Computed values

transition-state theory on rev-vdW-DF2//r²SCAN+rVV10 run on pristine W(110), reaction HfCp(NMe2)3 → C11H22HfN3* + H* (by C-H scission; HfCp(NMe2)3 = (cyclopentadienyl)tris(dimethylamido)hafnium) at a full inhibitor layer of benzenethiol (bound by PhSH → C6H5S* + ½ H2; 2.0 per nm²), less one molecule per cell,, lateral cell area 1.48 nm², under 10 Pa of gas (remark: not checked against measurements; with estimated vibrations) finished: Arrhenius parameter E_a for the rate constant from the adsorbed state at 250 °C = 0.50 eV, log10 k_fwd (k_fwd in s⁻¹, adsorbed reactant) at 250 °C = 8.3, log10 of the backward rate constant (s⁻¹) at 250 °C = 1.6, log10 of the reaction probability per impingement at T = 250 °C = 0.0
transition-state theory on HSE06-D3(BJ)//r²SCAN+rVV10 run on amorphous HfO₂ surface with an OH density of 6.7 nm⁻², reaction [C4H9S]* + LaCp3 → C5H5* + [C4H9S]La(C5H5)2* (LaCp3 = tris(cyclopentadienyl)lanthanum) at a full inhibitor layer of butanethiol (bound by BuSH + OH* → C4H9S* + H2O; 3.3 per nm²), lateral cell area 1.19 nm², under 10 Pa of gas (remark: not checked against measurements; an unconfirmed saddle; one patch of a glass that a learned potential made; with estimated vibrations) finished: Arrhenius parameter E_a for the rate constant from the adsorbed state at 250 °C = 1.22 eV, log10 k_fwd (k_fwd in s⁻¹, adsorbed reactant) at 250 °C = 1.3, log10(forward TOF / s⁻¹) at 250 °C, without the back reaction = -2.1
transition-state theory on r²SCAN+rVV10 run on amorphous SiO₂ surface with an OH density of 4.1 nm⁻², reaction [C7H5O2]* + HfCl4 → Cl* + [C7H5O2]HfCl3 at a full inhibitor layer of benzoic acid (bound by PhCOOH + OH* → C7H5O2* + H2O; 3.4 per nm²), lateral cell area 1.45 nm², under 10 Pa of gas (remark: not checked against measurements; an unconfirmed saddle; one patch of a glass that a learned potential made; the slab has a lower form; with estimated vibrations) finished: Arrhenius parameter E_a for the rate constant from the adsorbed state at 250 °C = 1.35 eV, log10 of the forward prefactor in s⁻¹ at 250 °C, with the adsorbed state as the initial state = 13.1, log10 k_fwd (k_fwd in s⁻¹, adsorbed reactant) at 250 °C = 0.1, log10 of the backward rate constant (s⁻¹) at 250 °C = 5.9, log10 of the reaction probability per impingement at T = 250 °C = -8.0
transition-state theory on r²SCAN+rVV10 run on pristine Cu(111), reaction Ta(NtBu)(NMe2)3 → C10H26N4Ta* + H* (by C-H scission; Ta(NtBu)(NMe2)3 = (tert-butylimido)tris(dimethylamido)tantalum) at a full inhibitor layer of butanethiol (bound by BuSH → C4H9S* + ½ H2; 6.1 per nm²), less one molecule per cell,, lateral cell area 1.48 nm², under 10 Pa of gas (remark: not checked against measurements; a surface atom is drawn up, over an unknown barrier; an unconfirmed saddle; its electronic state is in doubt; with estimated vibrations) finished: Arrhenius parameter E_a for the rate constant from the adsorbed state at 250 °C = 2.90 eV, log10 of the forward prefactor in s⁻¹ at 250 °C, with the adsorbed state as the initial state = 11.1, log10 k_fwd (k_fwd in s⁻¹, adsorbed reactant) at 250 °C = -16.8, log10 of the reaction probability per impingement at T = 250 °C = -31.3
transition-state theory on rev-vdW-DF2//r²SCAN+rVV10 run on bare TiN(100), reaction Ru(tmm)(CO)3 → Ru(tmm)(CO)2* + CO* (Ru(tmm)(CO)3 = tricarbonyl(trimethylenemethane)ruthenium) at a full inhibitor layer of methanesulfonic acid (bound by MeSO3H → CH3SO3* + ½ H2; 5.6 per nm²), less one molecule per cell,, 1.78 nm² cell, gas at 10 Pa (remark: not checked against measurements; its electronic state is in doubt; with estimated vibrations) finished: Arrhenius parameter E_a for the rate constant from the adsorbed state at 250 °C = 1.82 eV, log10 k_fwd (k_fwd in s⁻¹, adsorbed reactant) at 250 °C = -6.3, log10 of the backward rate constant (s⁻¹) at 250 °C = 2.5, log10(forward TOF / s⁻¹) at 250 °C, without the back reaction = -14.3
transition-state theory on rev-vdW-DF2//r²SCAN+rVV10 run on pristine Ru(0001), reaction Ru(EtCp)2 → C14H17Ru* + H* (by C-H scission; Ru(EtCp)2 = bis(ethylcyclopentadienyl)ruthenium) at a full inhibitor layer of (dimethylamino)dimethyl(octyl)silane (bound by SiMe2(nOct)(NMe2) → SiC12H28N* + ½ H2; 1.9 per nm²), less one molecule per cell,, lateral cell area 1.57 nm², under 10 Pa of gas (remark: not checked against measurements; the reference layer relaxed to a lower form; with estimated vibrations) finished: Arrhenius parameter E_a for the rate constant from the adsorbed state at 250 °C = 0.77 eV, log10 k_fwd (k_fwd in s⁻¹, adsorbed reactant) at 250 °C = 5.4, log10 of the backward rate constant (s⁻¹) at 250 °C = 5.7, log10 of the reaction probability per impingement at T = 250 °C = -2.7
transition-state theory on HSE06-D3(BJ)//r²SCAN+rVV10 run on amorphous Al₂O₃ surface with an OH density of 7.2 nm⁻², reaction O-H* + MoO2(acac)2 → O-MoO2(acac)* + Hacac (MoO2(acac)2 = bis(acetylacetonato)dioxomolybdenum) at a full inhibitor layer of acetylacetone (enol) (bound by Hacac + OH* → C5H7O2* + H2O; 3.6 per nm²), lateral cell area 1.11 nm², under 10 Pa of gas (remark: not checked against measurements; crowded by its periodic images; one patch of a glass that a learned potential made; the slab has a lower form; with estimated vibrations) finished: Arrhenius parameter E_a for the rate constant from the adsorbed state at 250 °C = 2.67 eV, log10 k_fwd (k_fwd in s⁻¹, adsorbed reactant) at 250 °C = -15.6